Calculated properties

compound & system & method & remark & result \\
\hline
reconstructed clean m-HfO$_2$(001) surface, subsequently with S substituted for O at 2.8 nm⁻² & recoil ejection of Hf from the surface, kick along the outward normal to the Hf atom, which has 4 Hf-O and 2 Hf-S bonds to the surface and lies 1.16 Å below the highest atom, 1.06 nm² cell at 0 K, one trajectory after a recoil of 16.98 eV & r2SCAN molecular dynamics & - & potential energy change at 13.77 fs 2.03 eV; potential energy change at 25.47 fs 3.88 eV; potential energy change at 40.96 fs 5.56 eV; potential energy change at 58 fs 7.15 eV; potential energy change at 72.98 fs 8.03 eV; potential energy change at 93.98 fs 10.35 eV \\
initially bare Si(100), with buckled dimers (p(2×2)), after adding 13.5 F per nm² & one impact of a neutral 25 eV He atom, incident along the normal, on a line that passes 0.72 Å from F 1.0 Å above the top and 1.81 Å from Si 0.2 Å below the top, slab at 0 K, depths below the host's highest atom, negative above it & r2SCAN molecular dynamics & one trajectory, not a mean & potential energy change at 0.4 fs 0.01 eV; potential energy change at 2.2 fs 0.08 eV; potential energy change at 4.1 fs 1.00 eV; potential energy change at 6 fs 6.99 eV; potential energy change at 8.6 fs 5.92 eV; potential energy change at 10.8 fs 1.99 eV \\